Computed values

rev-vdW-DF2 run on h-BN (P63/mmc), -1% biaxial strain in the (0001) plane finished: lowest q = 0 optical phonon frequency ν_opt (minus sign if imaginary) = 34.24 cm⁻¹
PET-OMAD-S (machine-learned potential) run on Hf2N2S (P6_3/mmc, no. 194) finished: lowest q = 0 optical phonon frequency ν_opt (minus sign if imaginary) = 50.94 cm⁻¹
DFT (PBEsol) run on rutile cobalt fluoride, biaxial ε_∥ = +1.6%, (001) plane finished: lowest q = 0 optical phonon frequency ν_opt (minus sign if imaginary) = 85.60 cm⁻¹
SevenNet-0+D3(BJ) (machine-learned potential) run on Sn2BiLiO6 (P4/mmm, no. 123) finished: lowest q = 0 optical phonon frequency ν_opt (minus sign if imaginary) = -253.0 cm⁻¹
DFT (PBE) run on Si (Ia-3) finished: lowest q = 0 optical phonon frequency ν_opt (minus sign if imaginary) = 155.4 cm⁻¹
DFT (PBEsol) run on Ti2SnBaO6 (P4/mmm, no. 123) finished: lowest q = 0 optical phonon frequency ν_opt (minus sign if imaginary) = -166.2 cm⁻¹, one-third of the trace of the high-frequency dielectric tensor = 7.808
PET-OMat-S (machine-learned potential) run on Cd5Pt5Sr2 (P-6m2, no. 187) finished: lowest q = 0 optical phonon frequency ν_opt (minus sign if imaginary) = -26.73 cm⁻¹
GFN1-xTB (tight binding) run on InAl3P4 (P-43m, no. 215), biaxial ε_∥ = +0.5%, (001) plane finished: lowest q = 0 optical phonon frequency ν_opt (minus sign if imaginary) = 79.54 cm⁻¹
MACE-MPA-0 (machine-learned potential) run on AlC (P6_3/mmc, no. 194) finished: lowest q = 0 optical phonon frequency ν_opt (minus sign if imaginary) = 129.3 cm⁻¹
PET-OMat-S (machine-learned potential) run on RbCsBr8 (Pc, no. 7) finished: lowest q = 0 optical phonon frequency ν_opt (minus sign if imaginary) = 14.79 cm⁻¹
DFT (LDA) run on Cd2AsI (R3m) finished: lowest q = 0 optical phonon frequency ν_opt (minus sign if imaginary) = 28.42 cm⁻¹
GFN1-xTB (tight binding) run on Ge5Si3 (P3m1, no. 156), 4 GPa finished: lowest q = 0 optical phonon frequency ν_opt (minus sign if imaginary) = 40.89 cm⁻¹
MACE-MPA-0 (machine-learned potential) run on antiperovskite InLa3N, biaxial ε_∥ = -3%, (001) plane finished: lowest q = 0 optical phonon frequency ν_opt (minus sign if imaginary) = 33.97 cm⁻¹
PBEsol+U run on Au3CsO2 (P-3m1, no. 164) (remark: doubtful: it relaxed to a cell whose proportions differ from the given one's by over 8%) finished: lowest q = 0 optical phonon frequency ν_opt (minus sign if imaginary) = 43.20 cm⁻¹
PET-OMat-S (machine-learned potential) run on layered alpha-lithium aluminum oxide finished: lowest q = 0 optical phonon frequency ν_opt (minus sign if imaginary) = 225.7 cm⁻¹
PET-OMat-S (machine-learned potential) run on MoVB4 (P-6m2, no. 187) finished: lowest q = 0 optical phonon frequency ν_opt (minus sign if imaginary) = 132.0 cm⁻¹
DFT (LDA) run on SnMoS4 (P-6m2), -0.75% biaxial strain in the (0001) plane finished: lowest q = 0 optical phonon frequency ν_opt (minus sign if imaginary) = 38.94 cm⁻¹
DFT (r2SCAN) run on CsCl-type ruthenium monosilicide, biaxial ε_∥ = +1.5%, (110) plane finished: lowest q = 0 optical phonon frequency ν_opt (minus sign if imaginary) = 186.3 cm⁻¹
MACE-MPA-0 (machine-learned potential) run on Sn3CO8 (C2) finished: lowest q = 0 optical phonon frequency ν_opt (minus sign if imaginary) = 65.12 cm⁻¹
DFT (PBE) run on anatase titanium dioxide (I4_1/amd, no. 141), under uniaxial strain of +2% in the [110] direction finished: lowest q = 0 optical phonon frequency ν_opt (minus sign if imaginary) = 94.74 cm⁻¹
GFN1-xTB (tight binding) run on Ga2InAs3 (P3m1, no. 156), biaxial ε_∥ = -0.8%, (10-10) plane finished: lowest q = 0 optical phonon frequency ν_opt (minus sign if imaginary) = 23.25 cm⁻¹
DFT (PBEsol) run on wurtzite boron phosphide (P6_3mc, no. 186) finished: lowest q = 0 optical phonon frequency ν_opt (minus sign if imaginary) = 209.8 cm⁻¹, one-third of the trace of the high-frequency dielectric tensor = 9.259 [experiment: BP (zinc-blende, F-43m): electronic permittivity 8.2]
PBE+D3(BJ) run on In2SeS (R3m, no. 160) finished: lowest q = 0 optical phonon frequency ν_opt (minus sign if imaginary) = 42.26 cm⁻¹
PBEsol+D3(BJ) run on magnesium germanium nitride (P3m1, no. 156) finished: lowest q = 0 optical phonon frequency ν_opt (minus sign if imaginary) = 148.6 cm⁻¹